Computed values

1. bixbyite diindium trioxide, point defect Os_In, charge +3, spin 1, on the In site with 6 O at a mean 2.19 Å, about C2 symmetry, nucleus: In with 6 O at 2.10 to 2.38 Å, 3.92 Å from the atom with the most spin, mean of 2 alike: PBEsol on HSE06 geometries e²Qq/h of ¹¹⁵In -166 MHz, ∫(ρ↑ − ρ↓) dV over the atom's Voronoi cell 0.001 electrons